CuAgCa4N2 (010) surface (Amm2, orthorhombic), 7.0 Å slab by optB88-vdW → work function 3.31 eV
NiCo2Fe3 (11-20) surface (P3m1, trigonal), 7.3 Å slab by DFT-LDA (remark: not the ground state) → work function 4.13 eV
ScSbSe3, Ge substituting for Sb in a sheet, 1 in 4 by SOGGA → substitution energy 0.22 eV
Sn2Si7C (11-20) surface (R3m, rhombohedral), 5.8 Å slab by r2SCAN meta-GGA → density of states within about 0.2 eV of the Fermi level 0.286 states/eV per atom
V6Ni6O19Cl2 (P1, triclinic), closely spaced impurity pair by r2SCAN meta-GGA (remark: doubtful: the cells may differ in a second way, such as a distortion that only some of them made, so their differences needn't come from the stated change) → interaction energy of the pair (negative for attraction) -0.934 eV
Zn2Au2YMg (11-20) surface (P-3m1, trigonal), 8.9 Å slab by r2SCAN meta-GGA → theoretical band gap 0.00 eV
BaGe2As2 (P42mc, tetragonal) by HSE06 hybrid DFT → lattice constant a 7.852 Å, lattice constant c 8.701 Å; vs observed: a = 7.786, c = 8.664 Å (single crystal, X-ray diffraction)
Al2Rh2FeMnTi2 (P-4m2, tetragonal), neutral Al vacancy, calculated in a cell of 32 atoms by r²SCAN+rVV10 (remark: doubtful) → density of states within about 0.4 eV of the Fermi level 0.550 states/eV per atom, spin polarisation near the Fermi level 0.85 %, net spin moment of the cell 5.903 μB, largest spin moment on one atom 3.553 μB